At the r2SCAN with HSE06 band edges level, Sn3Ta deposited on HfO2 (remark: a learned potential made the glass; doubtful) shows a p-type Schottky barrier of 3.71 eV.
According to r2SCAN with HSE06 band edges, Au3Ru deposited on SiO2 (remark: a learned potential made the glass; doubtful) has a p-type Schottky barrier of 4.42 eV.
At the r2SCAN+rVV10 with HSE06 band edges level, Sb(01-12)/BiOCl monolayer (remark: this method failed a lab check: a barrier's change between two contacts, against spectra) shows a p-type Schottky barrier of 3.74 eV.
According to r2SCAN+rVV10 with HSE06 band edges, monolayer Bi2Se3 on Cu(100) (remark: the sheet didn't stay whole; this method failed a lab check: a barrier's change between two contacts, against spectra) has a p-type Schottky barrier of 1.61 eV.
At the r2SCAN+rVV10 with HSE06 band edges level, the orthorhombic AuSn4(010)/tetragonal Bi2OS2(001) interface (remark: this method failed a lab check: a barrier's change between two metals on one substrate) shows a p-type Schottky barrier of 1.44 eV.
According to r2SCAN with HSE06 band edges, CoSr deposited on HfO2 (remark: a learned potential made the glass; doubtful) has a p-type Schottky barrier of 4.64 eV.
According to r2SCAN with hybrid band edges, amorphous Zr0.6La0.4O1.8 on 4H-SiC (remark: a learned potential made the glass) has a valence band offset (barrier for holes) of 2.17 eV.
At the r2SCAN with hybrid band edges level, Al0.9B0.1O1.5 on GaN (remark: a learned potential made the glass) shows a valence band offset (barrier for holes) of 1.57 eV.
According to r2SCAN+rVV10 with HSE06 band edges, the trigonal Sb2Te(0001)/tetragonal Bi2O2Te(101) interface (remark: this method failed a lab check: a barrier's change between two metals on one substrate) has a p-type Schottky barrier of 0.172 eV.
At the r2SCAN with HSE06 band edges level, BiSc deposited on SiO2 (remark: a learned potential made the glass; doubtful) shows a p-type Schottky barrier of 5.67 eV.
According to r2SCAN with HSE06 band edges, CdY on amorphous HfSiO4 (remark: a learned potential made the glass; doubtful) has a p-type Schottky barrier of 5.11 eV.
According to r2SCAN+rVV10 with HSE06 band edges, P4/mmm CoPt(100) on Fm-3m PbTe(110), fit 2 (remark: this method failed a lab check: a barrier's change between two metals on one substrate) has a p-type Schottky barrier of 0.580 eV.
At the r2SCAN with HSE06 band edges level, NiSi3 deposited on Al2O3 (remark: a learned potential made the glass; doubtful) shows a p-type Schottky barrier of 4.34 eV.
At the r2SCAN with HSE06 band edges level, Bi3Nb on amorphous SiO2 (remark: a learned potential made the glass; doubtful) shows a p-type Schottky barrier of 5.18 eV.
At the r2SCAN with HSE06 band edges level, Ta3Sb on amorphous ZrO2 (remark: a learned potential made the glass; doubtful) shows a p-type Schottky barrier of 3.76 eV.
At the r2SCAN with HSE06 band edges level, AlPt deposited on Al2O3 (remark: a learned potential made the glass; doubtful) shows a p-type Schottky barrier of 4.08 eV.
At the r2SCAN with HSE06 band edges level, Cd deposited on Al2O3 (remark: a learned potential made the glass; doubtful) shows a p-type Schottky barrier of 4.58 eV.
According to r2SCAN with HSE06 band edges, RuTa deposited on SiO2 (remark: a learned potential made the glass; doubtful) has a p-type Schottky barrier of 5.10 eV.
According to r2SCAN with HSE06 band edges, PtTc deposited on Al2O3 (remark: a learned potential made the glass; doubtful) has a p-type Schottky barrier of 3.42 eV.
According to r2SCAN with HSE06 band edges, SbSc deposited on HfO2 (remark: a learned potential made the glass; doubtful) has a p-type Schottky barrier of 4.56 eV.
According to r2SCAN with HSE06 band edges, PdZr deposited on SiO2 (remark: a learned potential made the glass; doubtful) has a p-type Schottky barrier of 5.41 eV.
At the r2SCAN+rVV10 with HSE06 band edges level, the cubic TiRu(111)/orthorhombic BiF3(100) interface (remark: this method failed a lab check: a barrier's change between two metals on one substrate) shows a p-type Schottky barrier of 3.56 eV.
At the r2SCAN with HSE06 band edges level, Cr3Ru deposited on ZrO2 (remark: a learned potential made the glass; doubtful) shows a p-type Schottky barrier of 3.70 eV.
At the r2SCAN with HSE06 band edges level, V3Ni deposited on ZrO2 (remark: a learned potential made the glass; doubtful) shows a p-type Schottky barrier of 3.86 eV.
At the r2SCAN+rVV10 with HSE06 band edges level, HfN(100)/Bi2Te3 monolayer (remark: this method failed a lab check: a barrier's change between two contacts, against spectra) shows a p-type Schottky barrier of 1.72 eV.
At the r2SCAN with HSE06 band edges level, LaTa on amorphous Al2O3 (remark: a learned potential made the glass; doubtful) shows a p-type Schottky barrier of 4.98 eV.
At the r2SCAN with hybrid band edges level, Al0.5Mg0.5O0.76N0.33 on GaN (remark: a learned potential made the glass) shows a valence band offset (barrier for holes) of 0.280 eV.
At the r2SCAN with HSE06 band edges level, Rh3W deposited on SiO2 (remark: a learned potential made the glass; doubtful) shows a p-type Schottky barrier of 4.88 eV.
According to r2SCAN with hybrid band edges, Al0.8Dy0.2O1.5 on GaN (remark: a learned potential made the glass; 4f levels left out) has a valence band offset (barrier for holes) of 1.34 eV.
According to r2SCAN with HSE06 band edges, Bi3Ru deposited on SiO2 (remark: a learned potential made the glass; doubtful) has a p-type Schottky barrier of 5.14 eV.
According to r2SCAN with hybrid band edges, amorphous Hf0.6Ti0.4O2 on GaN (remark: a learned potential made the glass) has a valence band offset (barrier for holes) of 0.921 eV.
At the r2SCAN with HSE06 band edges level, AuTi deposited on SiO2 (remark: a learned potential made the glass; doubtful) shows a p-type Schottky barrier of 5.10 eV.